Task: estimate the HSE06 result for a substitutional Ir impurity at the Zr site in m-ZrO2 (charge 0, spin 1/2, about C1 symmetry, nucleus: Ir with 6 O at 1.94 to 2.12 Å, part of the defect and with the most spin) (remark: transition-metal guests' couplings missed their lab check; much of the isotropic part may be the PAW potential's error; the PAW potential made test molecules' isotropic parts too large; the orbital term is left out, and may be large; the isotropic part lacks core polarization; in a test radical the isotropic part was over 25% off the all-electron value).
Answer: isotropic hyperfine constant a_iso of iridium-193 -57.6 MHz

Q: What does PBEsol on HSE06 geometries give for an Ir interstitial in α-Al2O3 in R-3c (charge +2, spin 1/2, about Ci symmetry, nucleus: Ir with 6 O at 2.03 to 2.22 Å and 2 Al at 2.29 Å, part of the defect and with the most spin) (remark: transition-metal guests' couplings missed their lab check; much of the isotropic part may be the PAW potential's error; the PAW potential made test molecules' isotropic parts too large; the orbital term is left out, and may be large; the isotropic part lacks core polarization)?
A: The isotropic hyperfine constant a_iso of iridium-193 is 70.3 MHz.